DFT results

We ran r2SCAN+rVV10 and r2SCAN on AsP2Sb (Cm) and found that its stiffness matrix element C46 is -8.5 GPa.
We ran DFT (r2SCAN) on the gallium sulfide Ga2S3 (Imm2) and found that its stiffness matrix element C44 is 30.0 GPa, its stiffness matrix element C55 is 29.9 GPa and its stiffness matrix element C66 is 11.6 GPa.
When the strontium magnesium bismuth antimonide SrMg2BiSb (P3m1) is calculated with r2SCAN+rVV10 and r2SCAN, the stiffness matrix element C11 is 79.8 GPa, the stiffness matrix element C12 is 24.7 GPa, the stiffness matrix element C13 is 21.4 GPa, the stiffness matrix element C33 is 70.9 GPa, the stiffness matrix element C44 is 30.2 GPa and the stiffness matrix element C14 is 5.9 GPa.
We ran r2SCAN+rVV10 and r2SCAN on Cl6OSr4 (P6_3mc) and found that its stiffness matrix element C11 is 69.1 GPa, its stiffness matrix element C12 is 34.2 GPa, its stiffness matrix element C13 is 27.6 GPa, its stiffness matrix element C33 is 60.5 GPa and its stiffness matrix element C44 is 15.5 GPa.
When O23Rb6Si10 (Amm2) is calculated with DFT (r2SCAN), the stiffness matrix element C11 is 99.5 GPa, the stiffness matrix element C12 is -0.7 GPa, the stiffness matrix element C13 is 5.4 GPa, the stiffness matrix element C22 is 95.3 GPa, the stiffness matrix element C23 is 34.8 GPa and the stiffness matrix element C33 is 87.9 GPa.
We ran DFT (r2SCAN) on BLiO4Si (I-4) and found that its stiffness matrix element C11 is 195 GPa, its stiffness matrix element C12 is 22.4 GPa, its stiffness matrix element C13 is 77.3 GPa, its stiffness matrix element C33 is 183 GPa, its stiffness matrix element C44 is 92.1 GPa and its stiffness matrix element C66 is 80.3 GPa.
We ran r2SCAN+U and HSE06 on La3MnO6 (Cmc21) and found that its stiffness matrix element C44 is 36.5 GPa, its stiffness matrix element C55 is 45.5 GPa and its stiffness matrix element C66 is 33.0 GPa.
When GeHg2Se4 (I-4) is calculated with r2SCAN+rVV10 and r2SCAN, the stiffness matrix element C11 is 58.4 GPa, the stiffness matrix element C12 is 38.5 GPa, the stiffness matrix element C13 is 28.7 GPa, the stiffness matrix element C33 is 46.1 GPa, the stiffness matrix element C44 is 21.7 GPa and the stiffness matrix element C66 is 33.0 GPa.
When the magnesium chromium nitride Mg3CrN4 (Pmn2_1) is calculated with DFT (r2SCAN), the stiffness matrix element C11 is 223 GPa, the stiffness matrix element C12 is 106 GPa, the stiffness matrix element C13 is 98.4 GPa, the stiffness matrix element C22 is 226 GPa, the stiffness matrix element C23 is 95.7 GPa and the stiffness matrix element C33 is 178 GPa.
We ran DFT (r2SCAN) on half-Heusler AlLiSi and found that its stiffness matrix element C11 is 141 GPa, its stiffness matrix element C12 is 30.9 GPa and its stiffness matrix element C44 is 65.9 GPa.
We ran r2SCAN+U and HSE06 on CaFeLaO6Ti (Pc) and found that its stiffness matrix element C46 is -0.9 GPa.
We ran DFT (r2SCAN) on Mg3S2Se (Cc) and found that its stiffness matrix element C46 is -9.0 GPa.
We ran r2SCAN+U and HSE06 on As2HfMnO8 (I-4m2) and found that its stiffness matrix element C11 is 273 GPa, its stiffness matrix element C12 is 64.9 GPa, its stiffness matrix element C13 is 120 GPa, its stiffness matrix element C33 is 381 GPa, its stiffness matrix element C44 is 75.1 GPa and its stiffness matrix element C66 is 33.4 GPa.
When the gadolinium magnesium aluminum sulfide Gd3MgAlS7 (P6_3) is calculated with r2SCAN and HSE06, the stiffness matrix element C11 is 112 GPa, the stiffness matrix element C12 is 32.0 GPa, the stiffness matrix element C13 is 42.9 GPa, the stiffness matrix element C33 is 99.3 GPa and the stiffness matrix element C44 is 42.4 GPa.
When the calcium titanium oxide Ca3Ti2O7 (Imm2) is calculated with DFT (r2SCAN), the stiffness matrix element C11 is 301 GPa, the stiffness matrix element C12 is 103 GPa, the stiffness matrix element C13 is 67.5 GPa, the stiffness matrix element C22 is 278 GPa, the stiffness matrix element C23 is 94.6 GPa and the stiffness matrix element C33 is 161 GPa.
When Bi(TeO3)F (Pca21) is calculated with DFT (r2SCAN), the stiffness matrix element C11 is 96.5 GPa, the stiffness matrix element C12 is 39.0 GPa, the stiffness matrix element C13 is 38.9 GPa, the stiffness matrix element C22 is 126 GPa, the stiffness matrix element C23 is 24.7 GPa and the stiffness matrix element C33 is 113 GPa.